DFT results

interstitial C at the asymmetric 35.4° grain boundary (1 -4 1)/(-11 -4 5) (Σ27) in bcc Mo (site ranked 64 of 67 from the most stable by a learned potential, 0.79 solute atoms per nm²) was studied in r²SCAN, where its shortest C–Mo interatomic distance equals 2.00 Å, its Bader charge of the C solute equals -1.47 e and its Voronoi volume of the C solute equals 9.7 Å3.